HISS predicts that N on O's site in monoclinic HfO2 (P21/c) (on the O site with 3 Hf neighbours at a mean 2.08 Å, net spin 1 μB at charge +4 and 0 μB at charge +3, in a metastable form at charge +4) (remark: it has rearranged away from the named sites; one charge is never the lowest (negative U); such values missed their lab check) has an emission linewidth at 0 K for electron capture by the +4 charge state of 0.60 eV.